DFT results

With DFT-HSE06, we obtain for the vacancy–O complex (VGa–ON) in wurtzite gallium mononitride in P6$_{3}$mc (charge +1, spin 3/2, about Cs symmetry, nucleus: Ga with 4 N at 1.93 to 1.94 Å, 1.93 Å from the atom with the most spin, mean of 2 alike, the higher in isotropic coupling's size of 2 such) (remark: a state with opposed spins is lower; the ground state is unsure; the isotropic part lacks core polarization) an isotropic ⁶⁹Ga hyperfine coupling a of -35.5 MHz and an axial ⁶⁹Ga hyperfine coupling b (A∥ = a + 2b) of -0.36 MHz.